{"formula": "reaction Ti(CH3CH(CH3)O)4(g) + 3 Al(C2H5)3(g) → Al3Ti(s) + 4 CH3C(CH3)O(g) + 9 C2H4(g) + 13/2 H2(g)", "xc": "RPBE//rev-vdW-DF2", "remark": "this method missed its lab check, putting depositions too far uphill", "ΔE_elec of reaction [eV]": 11.34, "Gibbs reaction energy at 200 °C, all gases at 1 bar each [eV]": -0.67, "Gibbs reaction energy at 300 °C, all gases at 1 bar each [eV]": -2.77, "Gibbs reaction energy at 400 °C, all gases at 1 bar each [eV]": -4.85}
{"formula": "a-InGaZnO4 (low density, 5.53 g/cc)", "case": "Ga atom (neighbours O at 1.82, 1.82, 1.89 and 1.89 Å; nearest metal Zn at 2.90 Å; 4.36 Å from the defect) at interstitial H (charge 0; as H on metal; nearest metals Zn at 1.8 Å, In at 2.2 Å, In at 3.0 Å, Zn at 3.1 Å and Zn at 3.3 Å)", "xc": "LAK on r2SCAN geometries", "remark": "a learned potential made the glass; the structure isn't a minimum in HSE06; the isotropic part lacks core polarization; this form is never the stable one in HSE06", "A_iso(⁶⁹Ga) [MHz]": 11.1, "⁶⁹Ga hyperfine tensor principal component with the smallest absolute value [MHz]": 9.0, "intermediate-magnitude ⁶⁹Ga A-tensor principal component [MHz]": 9.3, "⁶⁹Ga hyperfine tensor eigenvalue of greatest magnitude [MHz]": 15.2}
{"formula": "NiAl(110) with 1.1 Cl per nm² on its terrace", "case": "etch step *AlCl2 + *Cl → AlCl3(g) (the Al is an adatom, and takes Cl from the terrace), 0.92 nm² cell", "xc": "transition-state theory on rev-vdW-DF2//r2SCAN+rVV10", "remark": "not checked against measurements; a higher saddle may lie on the way; the products lie above the transition state", "log10 of the barrier-crossing rate constant in s⁻¹ at 25 °C": 9.8, "log10 of the barrier-crossing rate constant in s⁻¹ at 250 °C": 11.0, "log10 of the barrier-crossing rate constant in s⁻¹ at 600 °C": 11.7}
{"formula": "formation of adsorbed carbon and boron atoms from BC adsorbed on Ru(0001)", "xc": "RPBE//rev-vdW-DF2", "remark": "not checked against measurements", "ΔE_rxn (species adsorbed separately) [eV]": -0.10}
{"formula": "bare W(110) versus methylated amorphous SiO2 (a model of SiOCH), with 2.8 Si-CH3 and 1.4 OH per nm²", "case": "initial uptake of pentakis(dimethylamido)tantalum after the inhibitor acetic acid (100 Pa; a layer with a one-molecule gap in each cell wherever it stays, which leaves SiOCH with none), precursor at 10 Pa", "xc": "transition-state theory on r2SCAN+rVV10 (no better than guessing on published processes)", "remark": "this method missed its lab check on sticking probabilities; first steps on ideal surfaces, not a film's selectivity; one patch of a glass that a learned potential made; the slab may have a lower form; this approach missed its lab check on selectivity; uptake on W(110) is rough", "log10 of the uptake rate ratio of W(110) to SiOCH at 150 °C": -84.1, "log10 of the uptake rate ratio of W(110) to SiOCH at 250 °C": -70.0, "log10 of the uptake rate ratio of W(110) to SiOCH at 350 °C": -60.3}
{"formula": "trigonal N1 Ta2", "sg": "P-3m1", "case": "r²SCAN geometry", "xc": "LAK", "product of bulk resistivity and electron mean free path for current along a, with constant mean free path [×10⁻¹⁶ Ω m²]": 11.5, "resistivity–mean free path product for transport along c, constant-λ approximation [×10⁻¹⁶ Ω m²]": 7.23, "resistivity scaling figure of merit ρλ (constant-λ approximation, from orientation-averaged σ) [×10⁻¹⁶ Ω m²]": 9.63}
{"formula": "Rh Σ5 (001) twist GB (fcc) with Ti", "case": "1 solute atom per 0.72 nm²", "xc": "r2SCAN", "remark": "not checked against measurements", "ΔE_seg,FS from substitutional bulk Rh, minimum-energy site on either fracture surface, negative if bound [eV]": -0.36}
{"formula": "α-cristobalite SiO2(101) surface with a single-silanol density of 4.9 nm⁻²", "case": "reaction OH* + aniline → NHPh* + H2O, 1.63 nm² surface unit cell", "xc": "r2SCAN+rVV10", "r(Si–N) for the bond formed, product structure [Å]": 1.72}